First-principles data

| Formula | Space group | Functional | Result |
|---|---|---|---|
| Cs2K3TlI6 (cesium potassium thallium iodide) | No. 12 | r²SCAN+rVV10 | average Bader volume of Cs 40.7 Å^3; average Bader volume of K 23.4 Å^3; average Bader volume of Tl 36.7 Å^3; average Bader volume of I 61.5 Å^3 |
| černýite (copper cadmium tin sulfide) | - | r2SCAN | average Bader volume of Cu 14.2 Å^3; average Bader volume of Cd 19.8 Å^3; average Bader volume of Sn 19.0 Å^3; average Bader volume of S 25.6 Å^3 |